{"formula": "amorphous SiCN:H dielectric whose H atomic fraction is 39% (represented by Si₃₆N₂₂C₂₈H₅₄)", "case": "reaction Si-CH3 + NH3 → Si-NH2 + CH4 of one molecule with one Si-CH3 bond, one reaction site chosen for a low transition state (1.87 Å bond, attacked Si with 2 N and 2 C nearest neighbors, leaving C with 3 H and 1 Si at 109°, 110° and 114° to the bond), evaluated in the pre-reaction complex", "xc": "r2SCAN+rVV10", "remark": "the glass is a bond-switching model", "net charge on the attacked Si by Bader partitioning [e]": 2.91, "AIM charge on the departing carbon atom [e]": -0.71, "QTAIM charge of the molecule's N atom [e]": -1.23, "net atomic charge of the transferred H from Bader analysis [e]": 0.37}